According to hybrid DFT (HSE06), a (111)-oriented surface of BiSrSe$_2$F in P4/nmm, No. 129 (terminated by half a layer of F, with Se beneath, from the bulk band edges) has a conduction band minimum below the vacuum level of 4.26 eV.